| Crystal | Symmetry | Theory | Remark | Mixing enthalpy with respect to Pmn21 Cu$_{2}$HgSiS$_{4}$ and Pmn21 Ag$_{2}$HgSiS$_{4}$ [meV atom⁻¹] |
|---|---|---|---|---|
| triclinic Hg$_{2}$Ag$_{3}$CuSi$_{2}$S$_{8}$ | P1 | r2SCANh | doubtful: it includes the strain energy of another functional's geometry | 6.956 |
| triclinic Hg$_{2}$AgCu$_{3}$Si$_{2}$S$_{8}$ | P1 | optPBE-vdW | doubtful: it includes the strain energy of another functional's geometry | 5.673 |
| monoclinic HgAgCuSiS$_{4}$ | Pc | HSE06 | - | 4.411 |